Computed values

formula	space group	case	functional	result
BiCuAuIn	P3m1	-	HSE	density of states within about 0.2 eV of the Fermi level 0.286 states/eV per atom; mean Fermi velocity 11.89 10⁵ m/s
Ti2STe3	Pm	two-dimensional crystal, number of layers: 1	HSE06+D3(BJ)	density of states within about 0.2 eV of the Fermi level 0.230 states/eV per atom